* GaMn$_{8}$Ge$_{3}$ [#38]: HISS (remark: doubtful: it includes the strain energy of another functional's geometry) mixing enthalpy with respect to I4/mmm Mn$_{2}$Ge and I4/mmm Mn$_{2}$Ga -19.97 meV/atom